Computed values

DFT-r2SCAN predicts that the lithium strontium silicide Li2Sr3Si2 [#57] has a me* of 0.61 mₑ. DFT-r2SCAN predicts that ZnGaAlS4 [I-4] has a me* of 0.30 mₑ. DFT-r2SCAN gives tetragonal SmVO4 [#141] a me* of 1.20 mₑ. r2SCAN+rVV10 predicts that C12H9Cl3INO [#2] has a me* of 6.70 mₑ. DFT-r2SCAN gives the potassium lithium thorium sulfide K2Li2ThS4 [#12] a me* of 1.10 mₑ. r2SCAN+rVV10 predicts that the bismuth palladium fluoride Bi2PdF8 [#12] has a me* of 7.60 mₑ. DFT-r2SCAN predicts that the sodium tantalum oxide NaTa3O8 [#72] has a me* of 1.20 mₑ. DFT-r2SCAN predicts that the yttrium scandium selenide YScSe3 [#62] has a me* of 1.30 mₑ. DFT-r2SCAN predicts that the samarium hydride SmH3 [#165] has a me* of 0.46 mₑ. r2SCAN+rVV10 gives the rubidium lithium bismuth antimonide Rb2Li4BiSb [#25] a me* of 0.23 mₑ. r2SCAN+U gives double perovskite Ba2MnMoO6 a me* of 1.80 mₑ. r2SCAN+rVV10 predicts that BaLaCuSe2S [#63] has a me* of 0.59 mₑ. r2SCAN+U gives the calcium titanium vanadium oxide CaTiVO5 [#15] a me* of 1.30 mₑ. DFT-r2SCAN predicts that the indium gallium aluminum sulfide InGaAl2S6 [#15] has a me* of 0.37 mₑ. DFT-r2SCAN gives the silver bismuth palladium oxide Ag2Bi2PdO6 [#12] a me* of 0.75 mₑ. DFT-r2SCAN gives Na2In2(HPO4)4·H2O [#2] a me* of 0.51 mₑ. DFT-r2SCAN predicts that the potassium platinum rhodium oxide K2PtRh2O6 [#12] has a me* of 1.70 mₑ. r2SCAN+rVV10 gives Ag3TaBr2Cl6 [C2/m] a me* of 2.40 mₑ. DFT-r2SCAN predicts that the rubidium copper zinc fluoride Rb2CuZnF6 [#139] has a me* of 18.00 mₑ. r2SCAN+rVV10 predicts that C15H10N2OS [#2] has a me* of 26.00 mₑ. r2SCAN+rVV10 predicts that RbErGeBr6 [#149] has a me* of 1.30 mₑ. r2SCAN+rVV10 gives C9H10O2 [#4] a me* of 3.50 mₑ. DFT-r2SCAN gives the barium lanthanum copper oxide BaLa4Cu5O12 [#83] a me* of 1.20 mₑ. r2SCAN+rVV10 predicts that Tl3TmY2S6 [C2/m] has a me* of 0.92 mₑ.